{"compound": "B20 cobalt monosilicide", "space_group": "No. 198", "method": "GGA-PBEsol", "remark": "not checked against measurements", "ρ₀λ figure of merit in the constant-mean-free-path approximation [×10⁻¹⁶ Ω m²]": 99.3}
{"compound": "hexagonal ScRu2", "space_group": "No. 194", "system": "r2SCAN structure", "method": "GGA-PBEsol", "ρλ along the a axis at constant λ [×10⁻¹⁶ Ω m²]": 13.4, "ρ₀λ product along c (constant mean free path approximation) [×10⁻¹⁶ Ω m²]": 6.56, "resistivity-mean free path product ρλ in the constant-λ approximation (from the orientationally averaged conductivity) [×10⁻¹⁶ Ω m²]": 9.93}
{"compound": "Pt5HgP", "space_group": "P4/mmm", "system": "r2SCAN structure", "method": "r²SCAN + spin-orbit coupling", "ρλ along the a axis at constant λ [×10⁻¹⁶ Ω m²]": 16.3, "ρ₀λ product along c (constant mean free path approximation) [×10⁻¹⁶ Ω m²]": 19.5, "resistivity-mean free path product ρλ in the constant-λ approximation (from the orientationally averaged conductivity) [×10⁻¹⁶ Ω m²]": 17.3}
{"compound": "tetragonal LuNi2Ge2", "space_group": "No. 139", "method": "LAK", "remark": "not checked against measurements", "ρλ along the a axis at constant λ [×10⁻¹⁶ Ω m²]": 12.2, "ρ₀λ product along c (constant mean free path approximation) [×10⁻¹⁶ Ω m²]": 8.55, "directionally averaged resistivity–mean free path product, constant-λ approximation [×10⁻¹⁶ Ω m²]": 10.7}
{"compound": "monoclinic Ir4Si5", "space_group": "No. 11", "system": "r2SCAN structure, axes b < a < c", "method": "r²SCAN", "resistivity-mean free path product ρλ in the constant-λ approximation (from the orientationally averaged conductivity) [×10⁻¹⁶ Ω m²]": 29.0}
{"compound": "tetragonal Au2Be", "space_group": "No. 139", "method": "RPBE", "remark": "not checked against measurements", "ρλ along the a axis at constant λ [×10⁻¹⁶ Ω m²]": 9.00, "ρ₀λ product along c (constant mean free path approximation) [×10⁻¹⁶ Ω m²]": 8.97, "directionally averaged resistivity–mean free path product, constant-λ approximation [×10⁻¹⁶ Ω m²]": 8.99}
{"compound": "tetragonal BaCu2As2", "space_group": "No. 139", "system": "r2SCAN structure", "method": "GGA-PBEsol", "ρλ along the a axis at constant λ [×10⁻¹⁶ Ω m²]": 12.6, "ρ₀λ product along c (constant mean free path approximation) [×10⁻¹⁶ Ω m²]": 20.8, "resistivity-mean free path product ρλ in the constant-λ approximation (from the orientationally averaged conductivity) [×10⁻¹⁶ Ω m²]": 14.6}
{"compound": "cubic Ni2NbAl", "space_group": "No. 225", "method": "r²SCAN + spin-orbit coupling", "remark": "not checked against measurements; the lattice has imaginary phonons at 295 K in one or more functionals", "ρ₀λ figure of merit in the constant-mean-free-path approximation [×10⁻¹⁶ Ω m²]": 12.6}
{"compound": "orthorhombic Lu2Ni3Si5", "space_group": "No. 72", "system": "r2SCAN structure, axes c < a < b", "method": "r²SCAN", "ρλ along the a axis at constant λ [×10⁻¹⁶ Ω m²]": 32.4, "product of bulk resistivity and electron mean free path for current along b, with constant mean free path [×10⁻¹⁶ Ω m²]": 21.5, "ρ₀λ product along c (constant mean free path approximation) [×10⁻¹⁶ Ω m²]": 19.1, "resistivity-mean free path product ρλ in the constant-λ approximation (from the orientationally averaged conductivity) [×10⁻¹⁶ Ω m²]": 23.1}
{"compound": "epsilon-Cu3Sn", "space_group": "No. 59", "system": "with the a axis shorter than b", "method": "HSE", "remark": "not checked against measurements", "ρλ along the a axis at constant λ [×10⁻¹⁶ Ω m²]": 9.62, "product of bulk resistivity and electron mean free path for current along b, with constant mean free path [×10⁻¹⁶ Ω m²]": 9.73, "ρ₀λ product along c (constant mean free path approximation) [×10⁻¹⁶ Ω m²]": 10.6, "directionally averaged resistivity–mean free path product, constant-λ approximation [×10⁻¹⁶ Ω m²]": 9.96}
{"compound": "hexagonal Zr5RuSb3", "space_group": "No. 193", "system": "r2SCAN structure", "method": "LAK", "ρλ along the a axis at constant λ [×10⁻¹⁶ Ω m²]": 25.8, "ρ₀λ product along c (constant mean free path approximation) [×10⁻¹⁶ Ω m²]": 14.4, "resistivity-mean free path product ρλ in the constant-λ approximation (from the orientationally averaged conductivity) [×10⁻¹⁶ Ω m²]": 20.4}
{"compound": "ThSi2-type barium digermanide", "system": "r2SCAN structure", "method": "LAK", "ρλ along the a axis at constant λ [×10⁻¹⁶ Ω m²]": 27.7, "ρ₀λ product along c (constant mean free path approximation) [×10⁻¹⁶ Ω m²]": 43.8, "resistivity-mean free path product ρλ in the constant-λ approximation (from the orientationally averaged conductivity) [×10⁻¹⁶ Ω m²]": 31.6}
{"compound": "ZrGeTe", "space_group": "P4/nmm", "system": "r2SCAN structure", "method": "GGA-PBEsol", "ρλ along the a axis at constant λ [×10⁻¹⁶ Ω m²]": 22.6, "ρ₀λ product along c (constant mean free path approximation) [×10⁻¹⁶ Ω m²]": 145, "resistivity-mean free path product ρλ in the constant-λ approximation (from the orientationally averaged conductivity) [×10⁻¹⁶ Ω m²]": 31.5}
{"compound": "YMgAg", "space_group": "P-62m", "system": "r2SCAN structure", "method": "GGA-PBEsol", "ρλ along the a axis at constant λ [×10⁻¹⁶ Ω m²]": 24.7, "ρ₀λ product along c (constant mean free path approximation) [×10⁻¹⁶ Ω m²]": 9.42, "resistivity-mean free path product ρλ in the constant-λ approximation (from the orientationally averaged conductivity) [×10⁻¹⁶ Ω m²]": 16.0}
{"compound": "cubic LuPb3", "space_group": "No. 221", "system": "r2SCAN structure", "method": "GGA-PBEsol", "ρ₀λ figure of merit in the constant-mean-free-path approximation [×10⁻¹⁶ Ω m²]": 10.0}
{"compound": "tetragonal Hf3Si2", "space_group": "No. 127", "system": "r2SCAN structure", "method": "LAK", "ρλ along the a axis at constant λ [×10⁻¹⁶ Ω m²]": 18.2, "ρ₀λ product along c (constant mean free path approximation) [×10⁻¹⁶ Ω m²]": 12.6, "resistivity-mean free path product ρλ in the constant-λ approximation (from the orientationally averaged conductivity) [×10⁻¹⁶ Ω m²]": 15.9}
{"compound": "hexagonal Lu5Pb3", "space_group": "No. 193", "system": "r2SCAN structure", "method": "r²SCAN", "ρλ along the a axis at constant λ [×10⁻¹⁶ Ω m²]": 50.4, "ρ₀λ product along c (constant mean free path approximation) [×10⁻¹⁶ Ω m²]": 30.8, "resistivity-mean free path product ρλ in the constant-λ approximation (from the orientationally averaged conductivity) [×10⁻¹⁶ Ω m²]": 41.5}
{"compound": "hexagonal LuCd2", "space_group": "No. 191", "system": "r2SCAN structure", "method": "LAK", "remark": "the lattice has imaginary phonons at 295 K in one or more functionals", "ρλ along the a axis at constant λ [×10⁻¹⁶ Ω m²]": 13.1, "ρ₀λ product along c (constant mean free path approximation) [×10⁻¹⁶ Ω m²]": 7.67, "resistivity-mean free path product ρλ in the constant-λ approximation (from the orientationally averaged conductivity) [×10⁻¹⁶ Ω m²]": 10.6}
{"compound": "ε-NiIn", "space_group": "P6/mmm", "system": "r2SCAN structure", "method": "HSE", "ρλ along the a axis at constant λ [×10⁻¹⁶ Ω m²]": 33.3, "ρ₀λ product along c (constant mean free path approximation) [×10⁻¹⁶ Ω m²]": 6.15, "resistivity-mean free path product ρλ in the constant-λ approximation (from the orientationally averaged conductivity) [×10⁻¹⁶ Ω m²]": 13.5}
{"compound": "tetragonal TaPd", "space_group": "No. 129", "system": "r2SCAN structure", "method": "r²SCAN", "ρλ along the a axis at constant λ [×10⁻¹⁶ Ω m²]": 10.0, "ρ₀λ product along c (constant mean free path approximation) [×10⁻¹⁶ Ω m²]": 20.5, "resistivity-mean free path product ρλ in the constant-λ approximation (from the orientationally averaged conductivity) [×10⁻¹⁶ Ω m²]": 12.1}
{"compound": "alpha-ThSi2-type lanthanum disilicide", "system": "r2SCAN structure", "method": "LAK", "ρλ along the a axis at constant λ [×10⁻¹⁶ Ω m²]": 14.1, "ρ₀λ product along c (constant mean free path approximation) [×10⁻¹⁶ Ω m²]": 15.9, "resistivity-mean free path product ρλ in the constant-λ approximation (from the orientationally averaged conductivity) [×10⁻¹⁶ Ω m²]": 14.7}
{"compound": "tetragonal Cs5Hg19", "space_group": "No. 87", "system": "r2SCAN structure", "method": "LAK", "ρλ along the a axis at constant λ [×10⁻¹⁶ Ω m²]": 37.3, "ρ₀λ product along c (constant mean free path approximation) [×10⁻¹⁶ Ω m²]": 66.0, "resistivity-mean free path product ρλ in the constant-λ approximation (from the orientationally averaged conductivity) [×10⁻¹⁶ Ω m²]": 43.6}
{"compound": "tetragonal LaIr2Ge2", "space_group": "No. 129", "system": "r2SCAN structure", "method": "LAK", "ρλ along the a axis at constant λ [×10⁻¹⁶ Ω m²]": 12.3, "ρ₀λ product along c (constant mean free path approximation) [×10⁻¹⁶ Ω m²]": 47.7, "resistivity-mean free path product ρλ in the constant-λ approximation (from the orientationally averaged conductivity) [×10⁻¹⁶ Ω m²]": 16.3}
{"compound": "tetragonal YPd5Al2", "space_group": "No. 139", "system": "r2SCAN structure", "method": "r²SCAN", "ρλ along the a axis at constant λ [×10⁻¹⁶ Ω m²]": 17.3, "ρ₀λ product along c (constant mean free path approximation) [×10⁻¹⁶ Ω m²]": 35.3, "resistivity-mean free path product ρλ in the constant-λ approximation (from the orientationally averaged conductivity) [×10⁻¹⁶ Ω m²]": 20.8}
{"compound": "Ca3Rh8B6", "space_group": "Fmmm", "system": "r2SCAN structure, axes a < b < c", "method": "LAK", "ρλ along the a axis at constant λ [×10⁻¹⁶ Ω m²]": 20.2, "product of bulk resistivity and electron mean free path for current along b, with constant mean free path [×10⁻¹⁶ Ω m²]": 25.0, "ρ₀λ product along c (constant mean free path approximation) [×10⁻¹⁶ Ω m²]": 22.1, "resistivity-mean free path product ρλ in the constant-λ approximation (from the orientationally averaged conductivity) [×10⁻¹⁶ Ω m²]": 22.3}
{"compound": "orthorhombic LaPd", "space_group": "No. 63", "method": "RPBE", "remark": "not checked against measurements", "ρλ along the a axis at constant λ [×10⁻¹⁶ Ω m²]": 13.8, "product of bulk resistivity and electron mean free path for current along b, with constant mean free path [×10⁻¹⁶ Ω m²]": 17.8, "ρ₀λ product along c (constant mean free path approximation) [×10⁻¹⁶ Ω m²]": 9.68, "directionally averaged resistivity–mean free path product, constant-λ approximation [×10⁻¹⁶ Ω m²]": 12.9}
{"compound": "MnP-type palladium monosilicide", "method": "RPBE", "remark": "not checked against measurements", "ρλ along the a axis at constant λ [×10⁻¹⁶ Ω m²]": 11.3, "product of bulk resistivity and electron mean free path for current along b, with constant mean free path [×10⁻¹⁶ Ω m²]": 15.1, "ρ₀λ product along c (constant mean free path approximation) [×10⁻¹⁶ Ω m²]": 17.1, "directionally averaged resistivity–mean free path product, constant-λ approximation [×10⁻¹⁶ Ω m²]": 14.0}
{"compound": "orthorhombic Sr10Al4Si6O", "space_group": "No. 71", "system": "r2SCAN structure, axes a < b < c", "method": "HSE", "ρλ along the a axis at constant λ [×10⁻¹⁶ Ω m²]": 40.1, "product of bulk resistivity and electron mean free path for current along b, with constant mean free path [×10⁻¹⁶ Ω m²]": 5820, "ρ₀λ product along c (constant mean free path approximation) [×10⁻¹⁶ Ω m²]": 3220, "resistivity-mean free path product ρλ in the constant-λ approximation (from the orientationally averaged conductivity) [×10⁻¹⁶ Ω m²]": 118}
{"compound": "Ti5Si3", "space_group": "P63/mcm", "method": "r²SCAN", "remark": "not checked against measurements", "ρλ along the a axis at constant λ [×10⁻¹⁶ Ω m²]": 27.0, "ρ₀λ product along c (constant mean free path approximation) [×10⁻¹⁶ Ω m²]": 16.3, "directionally averaged resistivity–mean free path product, constant-λ approximation [×10⁻¹⁶ Ω m²]": 22.1}
{"compound": "tetragonal La2H5", "space_group": "No. 141", "system": "r2SCAN structure", "method": "HSE", "ρλ along the a axis at constant λ [×10⁻¹⁶ Ω m²]": 64.8, "ρ₀λ product along c (constant mean free path approximation) [×10⁻¹⁶ Ω m²]": 28.2, "resistivity-mean free path product ρλ in the constant-λ approximation (from the orientationally averaged conductivity) [×10⁻¹⁶ Ω m²]": 45.2}
{"compound": "cubic HfIr3", "space_group": "No. 221", "system": "r2SCAN structure", "method": "LAK", "ρ₀λ figure of merit in the constant-mean-free-path approximation [×10⁻¹⁶ Ω m²]": 8.87}
{"compound": "orthorhombic Re3Ge7", "space_group": "No. 63", "system": "r2SCAN structure, axes a < b < c", "method": "r²SCAN", "ρλ along the a axis at constant λ [×10⁻¹⁶ Ω m²]": 38.0, "product of bulk resistivity and electron mean free path for current along b, with constant mean free path [×10⁻¹⁶ Ω m²]": 137, "ρ₀λ product along c (constant mean free path approximation) [×10⁻¹⁶ Ω m²]": 154, "resistivity-mean free path product ρλ in the constant-λ approximation (from the orientationally averaged conductivity) [×10⁻¹⁶ Ω m²]": 74.7}